Computed values

| Formula | Symmetry | Case | Method | Theoretical energy band gap [eV] | lab value |
|---|---|---|---|---|---|
| B2NP | P-4m2 | -0.5% biaxial strain in the (001) plane | r2SCAN meta-GGA | 1.48 | - |
| perovskite KMgF3 | Pm-3m | +0.8% biaxial strain in the (001) plane | r2SCAN+rVV10 | 8.27 | - |
| 3C-silicon carbide | F-43m | - | GW (G0W0@PBE) | 2.22 | band gap 2.2 eV (3C, 298 K) |
| ordered Cd0.5Hg0.5Te | R3m | - | HSE06 hybrid DFT | 0.30 | - |
| zinc silicon nitride | P3m1 | at 4.5 GPa | GW (G0W0@PBE) | 2.13 | - |
| NaCl-type barium selenide | - | - | PBE0 | 3.52 | band gap 3.7 eV |
| AlInO3 | R3m | -1.2% biaxial strain in the (0001) plane | DFT (PBEsol) | 2.34 | - |
| cubic boron arsenide | F-43m | at 12 GPa | PBE0 | 2.49 | BAs (F-43m) at ambient pressure: band gap 1.8 eV (approximate value) |